DFT results

compound, space group, case, measured, theory, remark, result
AlK5O4, "I222, orthorhombic", -, -, r²SCAN, -, crystallographic density Dx 2.48 g/cm3; cohesive energy 3.77 eV atom⁻¹
Tl6Se2IBr, "Pmn21, orthorhombic", -, -, DD-r2SCANH with spin-orbit coupling, -, offset of the lowest direct gap above the band gap computed with DD-r²SCANH 0.29 eV
KTaB2O6, "R-3, rhombohedral", -, -, r2SCAN+rVV10, -, formation energy per atom -2.80 eV atom⁻¹
MoB2P4(10-10), "P63mc, hexagonal", -, -, r²SCAN, -, E_vac − EF 4.93 eV
CaHfS3 (calcium hafnium sulfide), "Pnma, orthorhombic", -, -, r2SCAN+rVV10, -, formation energy per atom -2.06 eV atom⁻¹
RhYbGe, "Pnma, orthorhombic", -, -, r²SCAN, -, magnetization M 0.00 Bohr magnetons per atom
PtIrKSb2, "I-4m2, tetragonal", -, -, r2SCAN+rVV10, -, formation energy per atom -0.35 eV atom⁻¹
"AlN: AlN with 5 N added, in charge state +2, structure 3a97b6", -, -, -, r²SCAN, -, energy change from the start -1.22 eV
Ba2PtH6, I4/mmm, -, -, r²SCAN, -, magnetization M 0.00 Bohr magnetons per atom
α-tungsten monoboride, -, -, "density = 16 g/cm³ (δ, tetragonal)", r²SCAN, -, crystallographic density Dx 15.58 g/cm3; signed distance to the hull of all other phases (positive above) -59 meV/atom; N(EF) 0.29 per eV per atom
"Si: silicon with 1 Sb added and 3 Si removed, in charge state +1, structure 72db54", -, -, -, PBEsol, -, energy change from the start -0.65 eV
AlAuTh(0001), "P-62m, hexagonal", -, -, r2SCAN+rVV10, -, surface energy 1.67 J m⁻²
C15 Co2Zr, "Fd-3m, cubic", -, -, r²SCAN, -, maximum local magnetic moment 1.39 μB; Js 0.56 T; absolute spin polarisation at the Fermi level 33 %; energy of the lowest non-ferromagnetic order relative to the ferromagnetic state 47 meV per magnetic atom
Hf4N5, "I4/m, tetragonal", -, -, r²SCAN, -, crystallographic density Dx 11.53 g/cm3; signed distance to the hull of all other phases (positive above) 33 meV/atom; cohesive energy 7.34 eV atom⁻¹; N(EF) 0.16 per eV per atom
AlZnAsSe(11-20), "R3m, rhombohedral", -, -, r2SCAN+rVV10, -, surface energy 0.77 J m⁻²
Ni3Mg2Si(0001), "R-3m, rhombohedral", NSP calculation, -, r²SCAN, -, surface energy 1.95 J m⁻²
Pb2HfO6, Pbcn, -, -, HSE06+D3, -, theoretical minimum direct energy gap 2.59 eV; crystallographic density Dx 9.94 g/cm3; signed distance to the hull of all other phases (positive above) 30 meV/atom
3R-tungsten disulfide, "R3m, rhombohedral", -, "smallest direct gap = 2.06 eV (3R, 77 K, A exciton transition energy, exciton binding not added)", HSE, -, theoretical minimum direct energy gap 2.30 eV
"Cu2O, doped with 10^19.6 cm⁻³ Mg, grown at 350 °C with anion share 1 and 10^0 bar of hydrogen", -, -, -, r2SCAN, "hydrogen from H2 or its compound with the anion, whichever gives it the lower chemical potential", acceptor ionization energy 0.145 eV
scheelite-type barium tungstate, -, -, -, GGA-PBEsol, -, magnetization M 0.00 Bohr magnetons per atom
Tl3InCl4, Im-3m, -, -, HSE, -, theoretical band-gap energy 1.91 eV
GaY2Br, "P-3m1, trigonal", -, -, r²SCAN, -, formation energy per atom -0.87 eV atom⁻¹
NbAs (niobium arsenide), "P-6m2, hexagonal", (20-21) facet, -, r2SCAN+rVV10, -, surface energy 2.29 J m⁻²
CaBaSi, "P4/nmm, tetragonal", -, -, GGA-PBE, -, crystallographic density Dx 3.37 g/cm3; signed distance to the hull of all other phases (positive above) -33 meV/atom; cohesive energy 3.22 eV atom⁻¹; N(EF) 0.02 per eV per atom
LaSeI, "R-3m, rhombohedral", -, -, HSE06+D3, -, magnetization M 0.00 Bohr magnetons per atom
ThPtGe2Si, I4mm, -, -, r2SCAN+rVV10, -, crystallographic density Dx 10.56 g/cm3; signed distance to the hull of all other phases (positive above) 122 meV/atom; cohesive energy 5.78 eV atom⁻¹; N(EF) 0.32 per eV per atom
K3OCl, "Pnma, orthorhombic", -, -, r2SCAN+rVV10, -, formation energy per atom -1.62 eV atom⁻¹
LiPO3 (lithium metaphosphate), "P31, trigonal", -, -, r2SCAN+rVV10, -, magnetization M 0.00 Bohr magnetons per atom
ZrScF7, "P21212, orthorhombic", -, -, r²SCAN, -, magnetization M 0.00 Bohr magnetons per atom
1T-zirconium ditelluride, -, -, density = 6.38 g/cm³, r2SCAN+D4, -, crystallographic density Dx 6.08 g/cm3; signed distance to the hull of all other phases (positive above) -78 meV/atom; N(EF) 0.17 per eV per atom
AlNiYb, "P-62m, hexagonal", -, -, r²SCAN, -, formation energy per atom -0.48 eV atom⁻¹
Os2ThSi2(001), "I4/mmm, tetragonal", another termination, -, r²SCAN, -, surface energy 1.83 J m⁻²